With G0W0@ωB97X-D3(BJ)//ωB97X-D3(BJ), we obtain for gaseous CF3CH2CF3 (name: 1,1,1,3,3,3-hexafluoropropane) (remark: not checked against measurements) an electron binding energy of occupied level 17, numbered downward from the highest with degenerate levels taken together of 38.8 eV and an electron binding energy of occupied level 18, numbered downward from the highest with degenerate levels taken together of 41.4 eV.